First-principles data

At the optPBE-vdW level, a (001)-cut slab of CaRuO3 (calcium ruthenium trioxide) (~8 Å thick, outermost O replaced by S) shows a D(E) averaged from about 0.2 eV below to about 0.2 eV above EF of 0.702 states/eV per atom, a spin polarization P close to the Fermi level of -1.55 % and a largest single-site spin moment (m_max) of 0.344 μ_B.

At the HSE06 hybrid DFT level, intermetallic LaPdAuAg [R3m, #160] shows a D(E) averaged from about 0.2 eV below to about 0.2 eV above EF of 0.333 states/eV per atom and an average vF of 6.656 10⁵ m/s.

At the HSE06 hybrid DFT level, a (100) film of Y4Ru3Ni (about 7 Å thick ({110} on the underlying cubic axes), with Pd for the outermost Ni) shows a D(E) averaged from about 0.2 eV below to about 0.2 eV above EF of 0.648 states/eV per atom.

At the vdW-DF2 level, the manganese iron silicide MnFeSi2 [P2_1, #4] shows a D(E) averaged from about 0.2 eV below to about 0.2 eV above EF of 0.678 states/eV per atom, a spin polarization P close to the Fermi level of -44.49 % and a largest single-site spin moment (m_max) of 0.740 μ_B.

According to HSE06 hybrid DFT, intermetallic CoNi3 (11-20) [R-3m, #166] (slab thickness = 6.1 Å) has a D(E) averaged from about 0.2 eV below to about 0.2 eV above EF of 0.183 states/eV per atom, a spin polarization P close to the Fermi level of -1.05 % and a largest single-site spin moment (m_max) of 2.232 μ_B.

At the MS-PBEl level, intermetallic YTi2Ru3 [P4/mmm, #123] shows a D(E) averaged from about 0.2 eV below to about 0.2 eV above EF of 0.344 states/eV per atom.

According to HISS, anti-post-perovskite V3PN (110) (slab thickness = 5.9 Å) has a D(E) averaged from about 0.2 eV below to about 0.2 eV above EF of 0.463 states/eV per atom.

At the vdW-DF level, intermetallic ScZr2Zn3 (101) [P4/mmm, #123] (slab thickness = 12.4 Å) shows a D(E) averaged from about 0.2 eV below to about 0.2 eV above EF of 0.909 states/eV per atom.

At the HSE06 hybrid DFT level, intermetallic Sc3RhNi2 (110) [P4/mmm, #123] (slab thickness = 8.9 Å) shows a D(E) averaged from about 0.2 eV below to about 0.2 eV above EF of 0.467 states/eV per atom.

According to MS1, the (100) face of cesium vanadium sulfide CsVS2 [C2/c, #15] (slab thickness = 10.2 Å) has a D(E) averaged from about 0.2 eV below to about 0.2 eV above EF of 0.267 states/eV per atom and a largest single-site spin moment (m_max) of 1.109 μ_B.

According to BEEF-vdW, a (100)-cut slab of intermetallic Mg2Ir3Zn6 (~9 Å thick, indexed on the ordered crystal's axes, outermost Mg replaced by In) has a D(E) averaged from about 0.2 eV below to about 0.2 eV above EF of 0.491 states/eV per atom.

At the PBEsol+D3(BJ) level, a (100) film of Mg3Si2 (about 8 Å thick, with Li for the outermost Mg) shows a D(E) averaged from about 0.2 eV below to about 0.2 eV above EF of 0.346 states/eV per atom.

At the DFT (PBEsol) level, the barium copper phosphide BaCu2P2 [I4/mmm, #139] shows a D(E) averaged from about 0.2 eV below to about 0.2 eV above EF of 0.487 states/eV per atom, a polycrystalline shear modulus in the Voigt-Reuss-Hill approximation of 40.38 GPa, an isotropic Young's modulus in the Voigt–Reuss–Hill (VRH) scheme of 102.8 GPa, a C11 of 160.3 GPa, a C12 of 27.71 GPa and a C13 of 60.41 GPa.

At the r2SCAN meta-GGA level, the (10-10) surface of BaIrGa2 [R-3m] (12.3 Å film) shows a D(E) averaged from about 0.2 eV below to about 0.2 eV above EF of 0.524 states/eV per atom.

At the DFT-LDA level, intermetallic Au6Ag2In (100) [C2/m, #12] (slab thickness = 8.7 Å) shows a D(E) averaged from about 0.2 eV below to about 0.2 eV above EF of 0.289 states/eV per atom.

At the DFT (PBEsol) level, Ruddlesden–Popper NaPrTiO4 (100) (slab thickness = 7.4 Å) shows a D(E) averaged from about 0.2 eV below to about 0.2 eV above EF of 0.874 states/eV per atom, a spin polarization P close to the Fermi level of 99.91 % and a largest single-site spin moment (m_max) of 1.794 μ_B.

At the HSE06 hybrid DFT level, a (10-11)-cut slab of intermetallic Ta2W3Mo2 (ca. 11 Å thick, in the ordered crystal's own setting) shows a D(E) averaged from about 0.2 eV below to about 0.2 eV above EF of 0.518 states/eV per atom.

At the DFT-LDA level, the (110) surface of Ru2AuAl3 [P4/mmm] (8.7 Å film) shows a D(E) averaged from about 0.2 eV below to about 0.2 eV above EF of 0.442 states/eV per atom.

At the rVV10 level, a sheet of VSn3SSe7 [Pm] (1 layer) shows a D(E) averaged from about 0.2 eV below to about 0.2 eV above EF of 0.264 states/eV per atom, a spin polarization P close to the Fermi level of 42.29 % and a largest single-site spin moment (m_max) of 0.695 μ_B.

At the vdW-DF2 level, LaIrRhSnP (100) [P4/nmm, #129] (slab thickness = 6.2 Å) shows a D(E) averaged from about 0.2 eV below to about 0.2 eV above EF of 0.657 states/eV per atom.

According to rev-vdW-DF2, a sheet of TaWS3Se [Pm] (3 layers) has a D(E) averaged from about 0.2 eV below to about 0.2 eV above EF of 0.388 states/eV per atom.

At the HISS level, intermetallic PtIn5 (110) [I4/mcm, #140] (slab thickness = 7.0 Å) shows a D(E) averaged from about 0.2 eV below to about 0.2 eV above EF of 0.333 states/eV per atom.

According to HSE06 hybrid DFT, the (110) surface of EuHg [Pm-3m] (5.4 Å film) (remark: doubtful) has a D(E) averaged from about 0.2 eV below to about 0.2 eV above EF of 0.674 states/eV per atom.

According to rev-vdW-DF2, a (101)-cut slab of intermetallic NiCuIn4 (around 7 Å thick, {111} surface in the parent cubic setting, substitutional Au on the outermost In sites) has a D(E) averaged from about 0.2 eV below to about 0.2 eV above EF of 0.434 states/eV per atom.